We ran vdW-DF2 on a (110)-oriented surface of cesium hexafluorosilicate (Cs₂SiF₆) (space group Fm-3m) (9.4 Å thick) and found that its E_vac − E_VBM is 8.1 eV. We ran BLYP on zinc blende gallium nitride(110) surface (6.4 Å thick) and found that its E_vac − E_VBM is 5.5 eV. In the lab, GaN (P63mc) shows an ionisation energy of 7.5 eV (p-type; sum of electron affinity and band gap). When a free-standing 2D crystal of α-titanium trichloride (space group R-3) (2-layer slab) is calculated with r²SCAN+rVV10, the E_vac − E_VBM is 5.6 eV. We ran PBE+D3 on a free-standing 2D crystal of In₄Se₃S (space group Cm) (2-layer slab) (remark: doubtful) and found that its E_vac − E_VBM is 5.7 eV.